The v_{P}[0] defect (site 3 of 5) in InGa3AlP5 (indium gallium aluminum phosphide) (space group R3m) (40-atom cell) was studied in DFT (PBEsol) (remark: doubtful: the moment doesn't fit the electron count, so bands are partly filled on this k-mesh), where its total spin magnetic moment of the cell equals 0.864 Bohr magnetons and its maximum atom-resolved spin moment equals 0.048 Bohr magnetons.

Within DFT (PBEsol), Zr substituting for Al (4-fold site) in theta-Al2O3 (space group C2/m) (1 in 12) is found to have a total spin magnetic moment of the cell of 1 Bohr magnetons and a maximum atom-resolved spin moment of 0.257 Bohr magnetons.

Within hybrid DFT (HSE06), the Bi_{Mn} defect in MnMgSeTe (space group Pm) (1 in 8) (remark: doubtful: the moment doesn't fit the electron count, so bands are partly filled on this k-mesh) is found to have a total spin magnetic moment of the cell of 5 Bohr magnetons and a maximum atom-resolved spin moment of 4.486 Bohr magnetons.

Within r2SCAN+rVV10, the Si_{Cr}[0] defect in CrLiSi2O6 pyroxene (space group C2/c) (40-atom cell) is found to have a total spin magnetic moment of the cell of 10 Bohr magnetons and a maximum atom-resolved spin moment of 3.059 Bohr magnetons.

Within DFT (PBEsol), Pb substituting for Ga (site 1 of 3) in GaBN2 (space group P3m1) (1 in 12) is found to have a total spin magnetic moment of the cell of 1 Bohr magnetons and a maximum atom-resolved spin moment of 0.268 Bohr magnetons.

Within optB88-vdW, the v_{W}[0] defect (next to 3 S and 3 Se) in Mo3W2S3Se7 (space group Cm) (30-atom cell) is found to have a total spin magnetic moment of the cell of 0.001 Bohr magnetons and a maximum atom-resolved spin moment of 0.000 Bohr magnetons.

A neutral W vacancy (next to 3 S and 3 Se) in W2SSe3 (space group P3m1) (24-atom cell) was studied in DFT (LDA) (remark: doubtful), where its total spin magnetic moment of the cell equals 0.358 Bohr magnetons and its maximum atom-resolved spin moment equals 0.036 Bohr magnetons.

Within DFT (PBE), the Al_{Sn} defect in L21 SnCo2V (1 in 8) is found to have a total spin magnetic moment of the cell of 23 Bohr magnetons and a maximum atom-resolved spin moment of 1.235 Bohr magnetons.

The Pb_{Ba} defect in Ba2TiMnO6 (barium titanium manganese oxide) (space group Fm-3m) (1 in 8) was studied in DFT (PBEsol) (remark: not the ground state), where its total spin magnetic moment of the cell equals 12 Bohr magnetons and its maximum atom-resolved spin moment equals 2.577 Bohr magnetons.

Pb substituting for In in ScInAl2N4 (space group I-4) (under -1% of biaxial strain in the (001) plane, 1 in 4) was studied in DFT (PBE) (remark: doubtful), where its total spin magnetic moment of the cell equals 0.054 Bohr magnetons and its maximum atom-resolved spin moment equals 0.010 Bohr magnetons.

Within PBE+D3(BJ), the v_{Mg}[0] defect in α-magnesium dichloride (space group R-3m) (under +2% of biaxial strain in the (0001) plane, 36-atom cell) is found to have a total spin magnetic moment of the cell of 1.999 Bohr magnetons and a maximum atom-resolved spin moment of 0.229 Bohr magnetons.

Within hybrid DFT (HSE06), the v_{In}[0] defect (site 2 of 2) in a sheet of In2BiSbTe6 (20-atom cell) (remark: doubtful) is found to have a total spin magnetic moment of the cell of 0.496 Bohr magnetons and a maximum atom-resolved spin moment of 0.033 Bohr magnetons.

A neutral O vacancy (2-fold site) in BiVO4 (space group Pbcn) (48-atom cell) was studied in DFT (PBE), where its total spin magnetic moment of the cell equals 2 Bohr magnetons and its maximum atom-resolved spin moment equals 0.638 Bohr magnetons.

Hg substituting for Al in GaAlPSb (space group P3m1) (11.1% Hg) was studied in DFT (PBEsol) (remark: doubtful), where its total spin magnetic moment of the cell equals 0.030 Bohr magnetons and its maximum atom-resolved spin moment equals 0.002 Bohr magnetons.

N substituting for O (site 3 of 4) in LiScBi2O7 (space group C2) (14.3% N) was studied in DFT (PBE), where its total spin magnetic moment of the cell equals 1 Bohr magnetons and its maximum atom-resolved spin moment equals 0.674 Bohr magnetons.

A neutral O vacancy (site 1 of 5) in K2TaNbO6 (space group Pm) (30-atom cell) was studied in DFT (PBEsol) (remark: doubtful), where its total spin magnetic moment of the cell equals 0.499 Bohr magnetons and its maximum atom-resolved spin moment equals 0.124 Bohr magnetons.

The v_{F}[0] defect in fluorite calcium fluoride (24-atom cell) was studied in DFT (LDA), where its total spin magnetic moment of the cell equals 1 Bohr magnetons and its maximum atom-resolved spin moment equals 0.267 Bohr magnetons.

Within DFT (PBEsol), the Li_{Mg} defect (site 2 of 2) in ordered Mg0.8Zn0.2O (space group C2/m) (8.33% Li) (remark: doubtful: the moment doesn't fit the electron count, so bands are partly filled on this k-mesh) is found to have a total spin magnetic moment of the cell of 0.670 Bohr magnetons and a maximum atom-resolved spin moment of 0.062 Bohr magnetons.

A neutral O vacancy (site 8 of 8) in HfTi2VO8 (space group Pm) (24-atom cell) was studied in DFT (PBEsol), where its total spin magnetic moment of the cell equals 2 Bohr magnetons and its maximum atom-resolved spin moment equals 0.676 Bohr magnetons.

Within DFT (r2SCAN), the H_{i}[0] defect in ordered Sn2.25Si0.75O4 (space group C222) (28-atom cell) (remark: doubtful) is found to have a total spin magnetic moment of the cell of 0.500 Bohr magnetons and a maximum atom-resolved spin moment of 0.132 Bohr magnetons.

Within DFT (PBE), the N_{C} defect in TiCrC2 (titanium chromium carbide) (space group R-3m) (1 in 14) (remark: doubtful: the cells may be in different spin or electronic states, so their differences needn't come from the stated change) is found to have a total spin magnetic moment of the cell of 1.241 Bohr magnetons.

Within DFT (PBEsol), the F_{i}[0] defect in zirconium germanate (space group P4/nbm) (24-atom cell) (remark: doubtful) is found to have a total spin magnetic moment of the cell of 0.446 Bohr magnetons and a maximum atom-resolved spin moment of 0.028 Bohr magnetons.

Within DFT (r2SCAN), the N_{O} defect (site 3 of 5) in In2PO5 (space group P-1) (1 in 20) is found to have a total spin magnetic moment of the cell of 1 Bohr magnetons and a maximum atom-resolved spin moment of 0.068 Bohr magnetons.

Within revPBE, the Va_{C}[0] defect (next to 3 Al and 1 V) in AlVC2 (aluminum vanadium carbide) (space group P6_3mc) (32-atom cell) (remark: doubtful) is found to have a total spin magnetic moment of the cell of 0.492 Bohr magnetons and a maximum atom-resolved spin moment of 0.221 Bohr magnetons.

Within WC, the N_{i}[0] defect in InGaAl2N4 (indium gallium aluminum nitride) (space group P-42m) (32-atom cell) is found to have a total spin magnetic moment of the cell of 1 Bohr magnetons and a maximum atom-resolved spin moment of 0.186 Bohr magnetons.

I substituting for S in AlPS4 (space group I222) (25% I) was studied in DFT (LDA) (remark: doubtful), where its total spin magnetic moment of the cell equals 0.001 Bohr magnetons and its maximum atom-resolved spin moment equals 0.000 Bohr magnetons.

The Cl_{S} defect (site 1 of 5) in Hf3S5Se (space group P3m1) (1 in 20) was studied in DFT (PBE) (remark: doubtful), where its total spin magnetic moment of the cell equals 0.000 Bohr magnetons and its maximum atom-resolved spin moment equals 0.000 Bohr magnetons.

Within WC, the Te_{I} defect in potassium iodide (space group Immm) (under -2.25% of biaxial strain in the (110) plane, 25% Te) is found to have a total spin magnetic moment of the cell of 1 Bohr magnetons and a maximum atom-resolved spin moment of 0.914 Bohr magnetons.

Within DFT (LDA), the v_{Ca}[0] defect (3-fold site) in orthorhombic dicalcium silicide (24-atom cell) (remark: doubtful: the moment doesn't fit the electron count, so bands are partly filled on this k-mesh) is found to have a total spin magnetic moment of the cell of 0.926 Bohr magnetons and a maximum atom-resolved spin moment of 0.194 Bohr magnetons.

Within DFT (PBEsol), a neutral Ga vacancy in InGaP2 (space group P3m1) (36-atom cell) (remark: doubtful) is found to have a total spin magnetic moment of the cell of 0.173 Bohr magnetons and a maximum atom-resolved spin moment of 0.019 Bohr magnetons.

The Bi_{Se} defect (next to 3 Hf) in Hf2ZrSe6 (hafnium zirconium selenide) (space group C2/m) (1 in 36) was studied in PBE+D3(BJ) (remark: doubtful: the moment doesn't fit the electron count, so bands are partly filled on this k-mesh), where its total spin magnetic moment of the cell equals 0.727 Bohr magnetons and its maximum atom-resolved spin moment equals 0.142 Bohr magnetons.

Within DFT (PBEsol), a neutral Al vacancy (4-fold site) in Al2CS (space group R3m) (under -2% of biaxial strain in the (0001) plane (on the ordered crystal's own axes), 28-atom cell) (remark: doubtful: the moment doesn't fit the electron count, so bands are partly filled on this k-mesh) is found to have a total spin magnetic moment of the cell of 0.899 Bohr magnetons and a maximum atom-resolved spin moment of 0.223 Bohr magnetons.